Computed values

Au8BiIn2 in P-1 was studied in DFT-r2SCAN, where its magnitude of C_Q(Bi) equals 238 MHz and its highest pure quadrupole resonance frequency of bismuth equals 36.5 MHz.
Within DFT-r2SCAN, CoIn2Zr6 in P-62m is found to have a magnitude of C_Q(In) of 292 MHz and a highest pure quadrupole resonance frequency of indium of 48.7 MHz.
Within DFT-r2SCAN, CaIn4LaY2 in R-3m is found to have a magnitude of C_Q(La) of 16.9 MHz, a highest pure quadrupole resonance frequency of lanthanum of 3.62 MHz, a V_zz at the Y nucleus of -0.35 ×10²¹ V/m² and an yttrium electric field gradient (EFG) asymmetry parameter of 0.00.
Within r2SCAN+U+rVV10, Pb2CuO2Cl2 in I4/mmm is found to have a magnitude of C_Q(Cl) of 1.51 MHz and a highest pure quadrupole resonance frequency of chlorine of 0.753 MHz.
NiTa2Zn3 in P63/mmc was studied in DFT-r2SCAN, where its magnitude of C_Q(Zn) equals 9.75 MHz and its highest pure quadrupole resonance frequency of zinc equals 2.80 MHz.
Cl8H2IK in P-1 was studied in r2SCAN+rVV10, where its magnitude of C_Q(H) equals 0.151 MHz, its highest pure quadrupole resonance frequency of hydrogen equals 0.114 MHz, its V_zz at the I nucleus equals 1.72 ×10²¹ V/m², its iodine electric field gradient (EFG) asymmetry parameter equals 0.37, its magnitude of C_Q(I) equals 28.6 MHz and its highest pure quadrupole resonance frequency of iodine equals 8.36 MHz.
Within DFT-r2SCAN, Al2LaPd2 in I4/mmm is found to have a magnitude of C_Q(Pd) of 38.0 MHz, a highest pure quadrupole resonance frequency of palladium of 11.4 MHz, a V_zz at the Al nucleus of -0.87 ×10²¹ V/m², an aluminum electric field gradient (EFG) asymmetry parameter of 0.00, a magnitude of C_Q(Al) of 3.07 MHz and a highest pure quadrupole resonance frequency of aluminum of 0.921 MHz.
Within DFT-r2SCAN, As2LaNi2Sc in P-3m1 is found to have a magnitude of C_Q(Sc) of 0.891 MHz, a highest pure quadrupole resonance frequency of scandium of 0.191 MHz, a V_zz at the Ni nucleus of 4.86 ×10²¹ V/m², a nickel electric field gradient (EFG) asymmetry parameter of 0.00, a magnitude of C_Q(Ni) of 19.0 MHz and a highest pure quadrupole resonance frequency of nickel of 9.51 MHz.
BiHO5S in P21/c was studied in DFT-r2SCAN, where its magnitude of C_Q(H) equals 0.263 MHz, its highest pure quadrupole resonance frequency of hydrogen equals 0.200 MHz, its V_zz at the S nucleus equals 2.09 ×10²¹ V/m², its sulfur electric field gradient (EFG) asymmetry parameter equals 0.26, its magnitude of C_Q(S) equals 3.51 MHz and its highest pure quadrupole resonance frequency of sulfur equals 1.77 MHz.
Au2Cu3La in P6/mmm was studied in DFT-r2SCAN, where its magnitude of C_Q(Cu) equals 31.3 MHz and its highest pure quadrupole resonance frequency of copper equals 15.7 MHz.
Au3InPd in Cmcm was studied in DFT-r2SCAN, where its magnitude of C_Q(In) equals 56.0 MHz and its highest pure quadrupole resonance frequency of indium equals 9.33 MHz.
Within r2SCAN+U+rVV10, BaMnBr5 in C2/c is found to have a magnitude of C_Q(Mn) of 25.1 MHz and a highest pure quadrupole resonance frequency of manganese of 7.51 MHz.